crystal; space group; functional; result
Bi2InBa2; Cmc21; r2SCAN+rVV10; "unscreened Drude ħω_p 1.87 eV; smallest principal Drude plasma energy ħω_p 1.12 eV; lowest bulk plasmon energy 10.00 eV; solar absorptance at zero transmittance 62 %; light transmittance τv of a 10 nm layer 33 %; hyperbolic spectral bandwidth Δ(ħω) 0.10 eV"
InTe5; Cm; r2SCAN+rVV10; "unscreened Drude ħω_p 4.92 eV; smallest principal Drude plasma energy ħω_p 3.96 eV; lowest bulk plasmon energy 16.67 eV; quasi-static Q_LSPR (−ε1/ε2) at 633 nm 0.76; solar absorptance at zero transmittance 25 %; light transmittance τv of a 10 nm layer 16 %"
MoWV; Amm2; r2SCAN; "unscreened Drude ħω_p 6.26 eV; smallest principal Drude plasma energy ħω_p 5.91 eV; lowest bulk plasmon energy 10.92 eV; quasi-static Q_LSPR (−ε1/ε2) at 633 nm 0.05; solar absorptance at zero transmittance 35 %; light transmittance τv of a 10 nm layer 17 %"
Sn3NiMg; C2/m; r2SCAN; "unscreened Drude ħω_p 4.71 eV; smallest principal Drude plasma energy ħω_p 3.13 eV; lowest bulk plasmon energy 13.89 eV; quasi-static Q_LSPR (−ε1/ε2) at 633 nm 0.57; solar absorptance at zero transmittance 30 %; light transmittance τv of a 10 nm layer 19 %"
IrNiSc3; Pmmn; r2SCAN; "unscreened Drude ħω_p 3.21 eV; smallest principal Drude plasma energy ħω_p 2.62 eV; lowest bulk plasmon energy 13.61 eV; solar absorptance at zero transmittance 46 %; light transmittance τv of a 10 nm layer 25 %; hyperbolic spectral bandwidth Δ(ħω) 0.00 eV"
In3AuPt2La3; P-62m; r2SCAN; "unscreened Drude ħω_p 3.28 eV; smallest principal Drude plasma energy ħω_p 2.22 eV; lowest bulk plasmon energy 11.42 eV; quasi-static Q_LSPR (−ε1/ε2) at 633 nm 0.32; solar absorptance at zero transmittance 44 %; light transmittance τv of a 10 nm layer 26 %"
AlGa2La; Cmcm; r2SCAN; "unscreened Drude ħω_p 3.77 eV; smallest principal Drude plasma energy ħω_p 2.88 eV; lowest bulk plasmon energy 13.27 eV; quasi-static Q_LSPR (−ε1/ε2) at 633 nm 0.35; solar absorptance at zero transmittance 37 %; light transmittance τv of a 10 nm layer 19 %"
La3Fe2Si2N3; I4/mmm; r2SCAN; "unscreened Drude ħω_p 2.60 eV; smallest principal Drude plasma energy ħω_p 1.49 eV; lowest bulk plasmon energy 13.45 eV; solar absorptance at zero transmittance 63 %; light transmittance τv of a 10 nm layer 43 %; hyperbolic spectral bandwidth Δ(ħω) 0.00 eV"